First-principles data

| crystal | symmetry | functional | result | lab value |
|---|---|---|---|---|
| CaNpO4 | C2/m | r2SCAN shifted to the HSE06 gap | refractive index along the b axis at 589 nm 2.17; refractive index at 589 nm normal to the ab plane 2.32; refractive index na at 589 nm 2.76 | - |
| LiThAsO | P4/nmm | r2SCAN shifted to the HSE06 gap | real part of the refractive index at 589 nm with the electric field perpendicular to c 3.59; nc(589 nm) 3.20 | - |
| DyPSe4 | P-1 | r2SCAN+rVV10 shifted to the HSE06 gap | n (λ = 589 nm, E at 20° to c) 2.64; refractive index at 589 nm in a direction 15° from the b axis 2.77; n(589 nm) nearly ⊥ bc 2.90 | - |
| Cu2InAlSe4 | I-42m | r2SCAN shifted to the HSE06 gap | real part of the refractive index at 589 nm with the electric field perpendicular to c 2.93; nc(589 nm) 2.98 | - |
| C12H14Br2I4N2Pb | P21/c | r2SCAN+rVV10 shifted to the HSE06 gap | refractive index along the b axis at 589 nm 1.99; n (λ = 589 nm, E at 30° to c) 2.14; index of refraction at 40° to the a-axis for a wavelength of 589 nm 2.22 | - |
| AgBi2ScS5 | Cmc21 | r2SCAN shifted to the HSE06 gap + spin-orbit coupling | refractive index na at 589 nm 3.75; refractive index along the b axis at 589 nm 4.28; nc(589 nm) 3.59 | - |
| SbB3O6 | C2 | r2SCAN shifted to the HSE06 gap | refractive index along the b axis at 589 nm 1.74; index of refraction at 45° to the a-axis for a wavelength of 589 nm 1.79; n (λ = 589 nm, E at 30° to c) 1.91 | - |
| CaSO4·2H2O | C2/c | r2SCAN+rVV10 shifted to the HSE06 gap | n (λ = 589 nm, E at 10° to c) 1.56; n(589 nm) nearly ⊥ bc 1.57; refractive index along the b axis at 589 nm 1.57 | refractive index = 1.52 (gypsum, at 589 nm, mean index) |
| UHSe2 | R3m | r2SCAN+rVV10 shifted to the HSE06 gap | real part of the refractive index at 589 nm with the electric field perpendicular to c 3.21; nc(589 nm) 3.13 | - |
| CoNb2(P2O7)3 | P21/c | r2SCAN+U shifted to the HSE06 gap | index of refraction at 8° to the a-axis for a wavelength of 589 nm 1.83; refractive index along the b axis at 589 nm 1.84; principal refractive index at 589 nm (axis nearly normal to the ab plane) 1.91 | - |
| Cs2CeAcSe4 | P2/m | r2SCAN+rVV10 shifted to the HSE06 gap | refractive index at 589 nm normal to the ab plane 2.05; refractive index along the b axis at 589 nm 2.13; refractive index na at 589 nm 2.13 | - |
| Tl3TeO3F3 | R3m | r2SCAN shifted to the HSE06 gap | real part of the refractive index at 589 nm with the electric field perpendicular to c 2.02; nc(589 nm) 1.98 | - |
| K2FeP2S6 | P21/c | r2SCAN shifted to the HSE06 gap | principal refractive index at 589 nm (axis nearly normal to the ab plane) 1.95; refractive index along the b axis at 589 nm 2.02; index of refraction at 8° to the a-axis for a wavelength of 589 nm 2.22 | - |
| Zr3Pd4Sb4 | I-42m | r2SCAN shifted to the HSE06 gap | real part of the refractive index at 589 nm with the electric field perpendicular to c 5.51; nc(589 nm) 5.99 | - |
| C14H20Cl4N2O4U | P-1 | r2SCAN+rVV10 shifted to the HSE06 gap | refractive index at 589 nm in a direction 42° from the b axis 1.61; n (λ = 589 nm, E at 45° to c) 1.77; refractive index at 589 nm in a direction 48° from the b axis 1.78 | - |
| Li4NiMoO6 | C2 | r2SCAN+U shifted to the HSE06 gap | principal refractive index at 589 nm (axis nearly normal to the ab plane) 2.21; refractive index along the b axis at 589 nm 2.32; index of refraction at 7° to the a-axis for a wavelength of 589 nm 2.35 | - |
| C17H26N2O9 | P1 | r2SCAN+rVV10 shifted to the HSE06 gap | n (λ = 589 nm, E at 42° to c) 1.56; refractive index at 589 nm in a direction 44° from the b axis 1.59; index of refraction at 23° to the a-axis for a wavelength of 589 nm 1.63 | - |
| SrCuPuSe3 | Cmcm | r2SCAN+rVV10 shifted to the HSE06 gap | refractive index na at 589 nm 2.42; refractive index along the b axis at 589 nm 2.69; nc(589 nm) 2.95 | - |
| SrCaMgAsP | Cmc21 | r2SCAN+rVV10 shifted to the HSE06 gap | refractive index na at 589 nm 3.13; refractive index along the b axis at 589 nm 3.11; nc(589 nm) 3.13 | - |
| Li3In2(PO4)3 | P21/c | r2SCAN shifted to the HSE06 gap | n(589 nm) nearly ⊥ bc 1.64; refractive index along the b axis at 589 nm 1.64; n (λ = 589 nm, E at 8° to c) 1.65 | - |
| C6H11N7O4 | P-1 | r2SCAN+rVV10 shifted to the HSE06 gap | index of refraction at 10° to the a-axis for a wavelength of 589 nm 1.51; principal refractive index at 589 nm (axis nearly normal to the ab plane) 1.89; refractive index at 589 nm in a direction 31° from the b axis 1.95 | - |
| Ba2OSe | Cmc21 | r2SCAN+rVV10 shifted to the HSE06 gap | refractive index na at 589 nm 2.14; refractive index along the b axis at 589 nm 2.19; nc(589 nm) 2.12 | - |
| TlNbO(P2O7) | P21/c | r2SCAN shifted to the HSE06 gap | refractive index along the b axis at 589 nm 1.82; index of refraction for 589 nm light polarized perpendicular to the bc-plane 1.84; nc(589 nm) 1.90 | - |
| ZnMnIn4S8 | Cm | r2SCAN+rVV10 shifted to the HSE06 gap | refractive index along the b axis at 589 nm 2.52; refractive index at 589 nm normal to the ab plane 2.55; refractive index na at 589 nm 2.67 | - |
| C4H3N3O | Pna21 | r2SCAN+rVV10 shifted to the HSE06 gap | refractive index na at 589 nm 2.16; refractive index along the b axis at 589 nm 1.78; nc(589 nm) 1.60 | - |
| NaCeTeSe | R3m | r2SCAN+rVV10 shifted to the HSE06 gap | real part of the refractive index at 589 nm with the electric field perpendicular to c 2.52; nc(589 nm) 2.36 | - |
| LiAgTcF6 | P-31c | r2SCAN shifted to the HSE06 gap | real part of the refractive index at 589 nm with the electric field perpendicular to c 1.65; nc(589 nm) 1.66 | - |
| TlNpSe2Cl | P21/m | r2SCAN+rVV10 shifted to the HSE06 gap | n (λ = 589 nm, E at 4° to c) 2.45; n(589 nm) nearly ⊥ bc 2.83; refractive index along the b axis at 589 nm 3.05 | - |
| Li2BaCaP2 | P-3m1 | r2SCAN shifted to the HSE06 gap | real part of the refractive index at 589 nm with the electric field perpendicular to c 3.08; nc(589 nm) 3.48 | - |
| FeVO4·H2O | P-1 | r2SCAN+U shifted to the HSE06 gap | refractive index at 589 nm in a direction 27° from the b axis 2.08; n (λ = 589 nm, E at 35° to c) 2.13; n (λ = 589 nm, E at 59° to c) 2.16 | - |
| RbK2YV2O8 | P-3m1 | r2SCAN shifted to the HSE06 gap | real part of the refractive index at 589 nm with the electric field perpendicular to c 1.83; nc(589 nm) 1.91 | - |
| Li2Tl3NpF9 | P-3m1 | r2SCAN shifted to the HSE06 gap | real part of the refractive index at 589 nm with the electric field perpendicular to c 1.74; nc(589 nm) 1.76 | - |